Calculated properties

At the PET-OMAD-S (machine-learned potential) level, IrLaZn (Pnma, #62) shows a volume of 20.1 Å³ per atom.